rhombohedral BiFeO3, -1.5% uniaxial deformation along [0001] by DFT-PBEsol -> largest on-site spin moment 3.507 μ_B, elastic strain energy 1.057 meV per atom, axial stress under uniaxial loading (tensile positive) -1.868 GPa [observed: unstrained BiFeO3 (perovskite, R3c): ordered moment = 3.7 μB (for Fe, neutron diffraction)]
tetragonal AgMg2Ni in P4/mmm by DFT-r2SCAN -> formation energy from the elements -0.15 eV per atom
hexagonal Al6Ti2Y in P6/mmm by DFT-PBEsol (remark: without LO-TO splitting) -> top zone-centre optical mode 462 cm^-1
orthorhombic Ga5N4Sb in Imm2 by PET-MAD-S 1.6 (machine-learned potential) -> formation energy from the elements -0.32 eV per atom
cubic HgKPSr in F-43m by DFT-r2SCAN -> orientationally averaged effective hole mass (harmonic average) 0.274 m_0
Ca4Te3O in Pm-3m by DFT (LDA) -> volume 26.8 Å³/atom
tetragonal Nb3Te2 in I4/mmm, -1% (001) biaxial strain by HSE06+D3(BJ) -> minimum optical phonon frequency ω_min at the Γ point (imaginary modes negative) 63.21 cm^-1
orthorhombic Na2O4Pd3 in Immm by r2SCAN+rVV10 -> calculated band-gap energy 0.61 eV
monoclinic ordered Ge0.75Si0.25O2 in P2/m by DFT-r2SCAN -> Debye characteristic temperature from elastic data 848.6 K
hexagonal Ba5O18PbSr2Ta4 in P-6 by DFT-PBEsol -> orientationally averaged effective hole mass (harmonic average) 5.110 m_0, max. Γ phonon freq. (computed cell) 802.4 cm^-1
W4MoN5 in P-6m2 by MACE-MPA-0 (machine-learned potential) -> C44 189.8 GPa, Poisson's ratio (Hill) 0.307, polycrystalline longitudinal elastic wave velocity vl 7.066 km/s, polycrystalline shear wave velocity 3.729 km/s, Debye characteristic temperature from elastic data 578.8 K
hexagonal Au2Nb in P6/mmm by PET-OMAD-S (machine-learned potential) -> minimum optical phonon frequency ω_min at the Γ point (imaginary modes negative) 49.48 cm^-1